With RPBE ΔSCF on r2SCAN+rVV10 geometries, we obtain for a surface Al atom (bonded to 6 Ni and 4 Al, and to O of the adsorbate; level with the adsorbate-free surface's top heavy atom; one of 2 alike) beside intact adsorbed OH on bare, unpassivated (110) NiAl (coverage 1.08 per nm²) (remark: its lab check passed, but had no case like this) a ΔBE(Al 2p3/2) vs. the substrate peak of 0.46 eV.